Formula  Symmetry  Functional  Result
WMoNi2  Pm, no. 6  r2SCAN  smallest nickel–nickel separation d_min 2.50 Å; NN W–Ni separation 2.57 Å; NN Mo–Ni separation 2.58 Å
ZrRuAu2  P4/mmm, no. 123  r2SCAN  lightness in the CIE L*a*b* color space 85; a* -1; CIELAB b* -3; chroma in the CIE L*a*b* colour space 3
ScCoCuAl  F-43m, no. 216  r2SCAN  Sc 3d partial density of states at the Fermi level per eV per Sc atom 0.64; Co 3d partial density of states at the Fermi level per eV per Co atom 0.39; Cu 3d partial density of states at the Fermi level per eV per Cu atom 0.13; Al 3p partial density of states at the Fermi level per eV per Al atom 0.35
Mg3PdCu2In3  P-62m, no. 189  r2SCAN  absorption cross section per unit volume of a small sphere in water from 400 to 700 nm 9.6 μm²/μm³; absorption cross section per unit volume of a small sphere in water from 700 to 1350 nm 3.5 μm²/μm³
GdLuS3  Cmcm  r2SCAN  electron effective mass along a 0.39 m_e; effective electron mass in the c direction 0.68 m_e; m_e*[010] 0.83 m_e
Sr2ZnTeS5  Cmc21, no. 36  r2SCAN  Zn-site V_zz 8.33 ×10²¹ V/m²; EFG asymmetry parameter η at the Zn site 0.25; absolute value of the nuclear quadrupole coupling constant of zinc 24.6 MHz; Zn NQR frequency ν_NQR (highest line) 7.28 MHz; Te-site V_zz -8.56 ×10²¹ V/m²; EFG asymmetry parameter η at the Te site 0.64
CH3KO4S  P21/c  r2SCAN+rVV10 shifted to the HSE06 gap  refractive index at 589 nm at 25° to the c axis 1.54; index of refraction for b-polarized light (589 nm) 1.54; index of refraction at 589 nm along a principal axis tilted 28° from a 1.57
V12AlAs3  Pmmm, no. 47  r2SCAN  interband part of Im ε(ω) at a photon energy of 3 eV 22; interband part of Im ε(ω) at a photon energy of 5 eV 9.6